Computed values

At the hybrid DFT (HSE06) level, CaScCuSe₃ (calcium scandium copper selenide) (space group P2₁/m) shows a volume per atom of 22.2 Å³/atom.
At the SG4 level, platinum digermanide (space group Pnnm) shows a DOS near EF (about ±0.4 eV) of 0.360 states/eV per atom.
At the TM level, Rh₃Ni intermetallic (space group Pm3̄m) shows a net magnetic moment μ of 0.54 Bohr magnetons per atom.
According to BEEF-vdW, MnCrB4 (space group P6/mmm) (2 + 2 superlattice) has a computed band gap of 0.00 eV.
At the SCAN level, SrCaNi2Sn2Ge4 (space group Amm2) (1 + 1 superlattice) shows a DOS near EF (about ±0.4 eV) of 0.353 states/eV per atom.
At the LAK level, KRuO₃ (potassium ruthenium oxide) (space group Pm3̄m) (remark: doubtful: it includes the strain energy of another functional's geometry) shows a ΔHf of -1.41 eV/atom.
According to SevenNet-0 (machine-learned potential), CaMgN₃P (space group Cm) (superlattice period 1 + 1) has an elastic Debye temperature θD of 606.0 K.
At the BEEF-vdW level, Sn3Pb3Se2Te4 (space group Pm) shows a ΔHf of -0.41 eV/atom.